First-principles data

TASK gives near-interface N_O in an a-HfO₂/a-InGaZn₄O₇ stack (d = 1.7 Å from interface 2 into a-HfO₂, local coordination 3 × Hf) (remark: one site in one model; one charge is only metastable; includes a wider rearrangement of the stack; not converged with the cell's size; the same calculation in HSE06 missed its lab check) a (+4/+3) charge transition level above the VBM of amorphous InGaZn₄O₇ of 2.48 eV.